Simulation summary

| formula | system | method | remark | stable charge with the Fermi level at the VBM of 4H-SiC [e] | stable charge with the Fermi level at the CBM of 4H-SiC [e] |
|---|---|---|---|---|---|
| unsaturated bond on a C atom bonded to three Si atoms, close to the interface of SiO₂ on 4H-SiC(11-20) | 0.9 Å into the 4H-SiC from interface 1 | HSE06 hybrid DFT | one site in one model; shallow levels aren't counted | 0.00 | -1 |
| near-interface V_O at the 4H-SiC(0001)/Al₂O₃ interface | 5.3 Å into the amorphous Al2O3 from interface 2, the C face, (000-1), of 4H-SiC against Al2O3, at a site bonded to 3 Al | TASK | one site in one model; shallow levels aren't counted; a lower structure may be missing | 2 | 0.00 |